Calculations on PbSiSnGe [Pm, no. 6] (2/2 superlattice) with PBEsol yield a mean bond length at the Ge site for 4-fold coordination of 2.587 Å and a mean bond length at the Sn site for 4-fold coordination of 2.751 Å.
Calculations on SnSiGe [Pmna, no. 53] (2/2 superlattice) with PBE yield a mean bond length at the Ge site for 4-fold coordination of 2.546 Å.